DFT results

Calculations on CrFeHgZn (space group P4mm) (at 8 GPa) with SevenNet-l3i5 (machine-learned potential) (remark: not the ground state; doubtful: it relaxed to a cell whose proportions differ from the given one's by over 8%) yield a volume of 14.3 Å^3/atom.